Computed values

We ran PBEsol on ordered Mg0.5Zn0.5F2 (space group I4_1md) and found that its ε(0) is 6.5.
We ran PBEsol on tetragonal zircon bismuth orthovanadate (space group I4_1/amd) and found that its ε(0) is 35.2. Experiment gives BiVO4 (C2/c) a static permittivity of 68 (ceramic, microwave frequency).
We ran PBE on K4ZnAsP (space group R3m) (remark: doubtful) and found that its ε(0) is 8.9.
We ran PBEsol on Cs2PdF6 (space group Fm-3m) and found that its ε(0) is 5.7.
We ran PBE on Al5GaN6 (space group P31m) and found that its ε(0) is 9.0.
When Na4SiGeO6 (space group Cm) is calculated with PBEsol, the ε(0) is 5.8.
We ran PBE on CdHgZnS3 (space group Cm) (remark: doubtful) and found that its ε(0) is 14.3.
When Ga2Al2P3Cl3 (space group C2) is calculated with PBEsol (remark: doubtful), the ε(0) is 16.7.
When MgZnSiGeO6 (space group R3) is calculated with PBE, the ε(0) is 13.7.
When ordered Mg0.5Zn0.5Sn0.5Ge0.5O3 (space group R3) is calculated with PBEsol, the ε(0) is 12.8.
When lanthanum aluminum oxide (space group C2/m) is calculated with PBEsol, the ε(0) is 11.9. In the lab, LaAlO3 (phase not stated) shows a static permittivity of 23.4 (microwave substrate).
When Cs2SBr3I3 (space group R3m) is calculated with PBEsol (remark: doubtful), the ε(0) is 12.6.
We ran r2SCAN on ordered MgSn0.25Ge0.25Si0.5N2 (space group P1) and found that its ε(0) is 8.9.
When Zr4Co4Bi3Sb (space group P-43m) is calculated with PBE (remark: doubtful), the ε(0) is 29.9.
When AlBAs2 (space group P-4m2) is calculated with PBE (remark: doubtful), the ε(0) is 12.6.
We ran PBEsol on KPt2Se3 (space group R-3m) (remark: doubtful) and found that its ε(0) is 12.7.